DFT results

When the CrV3N4(30-31) surface [P-6m2] (without spin polarization) is calculated with r2SCAN meta-GGA, the surface energy σ is 3.05 J/m².
We ran r2SCAN meta-GGA on the ZnSc8Hf6N15(10-2) surface [C2/m] and found that its surface energy σ is 1.50 J/m².
We ran r2SCAN meta-GGA on the Zr3SnO8(110) surface [I-42m] and found that its surface energy σ is 1.68 J/m².
When the SrNb2O6(10-1) surface [P21/c] is calculated with r2SCAN meta-GGA, the surface energy σ is 1.02 J/m².
We ran r2SCAN meta-GGA on the Rb2KAg9Au6(010) surface [Pnma] and found that its surface energy σ is 0.69 J/m².
We ran r2SCAN+U on the MnTiO4(310) surface [Cmmm] (remark: may be polar) and found that its surface energy σ is 1.34 J/m².
When the (100) surface of CaLa2Se4 [I-42d] is calculated with r2SCAN meta-GGA (remark: may be polar), the surface energy σ is 0.90 J/m².
When the PtZn4(211) surface [Im-3m] is calculated with r2SCAN meta-GGA, the surface energy σ is 1.16 J/m².
We ran r2SCAN+rVV10 on the (120) surface of orthorhombic MgSiN2 [Pna21] and found that its surface energy σ is 2.49 J/m².
When the GeSi7C8(0001) surface [P63mc] is calculated with r2SCAN meta-GGA (remark: may be polar), the surface energy σ is 3.85 J/m².
When the Ba4In6O13(211) surface [Iba2] is calculated with r2SCAN meta-GGA, the surface energy σ is 0.98 J/m².
We ran r2SCAN meta-GGA on the SiTe2O8(100) surface [C2] and found that its surface energy σ is 1.26 J/m².
We ran r2SCAN+rVV10 on the (103) surface of CuIn5Te8 [I-4m2] (remark: perhaps lowered by a distortion) and found that its surface energy σ is 0.53 J/m².
We ran r2SCAN meta-GGA on the Cd2Te3O8(100) surface [P1] and found that its surface energy σ is 0.34 J/m².
We ran r2SCAN meta-GGA on the (10-10) surface of Mg2SiO4 [P-3m1] and found that its surface energy σ is 1.64 J/m².
We ran r2SCAN meta-GGA on the (131) surface of LaMnB4 [Cmmm] and found that its surface energy σ is 1.71 J/m².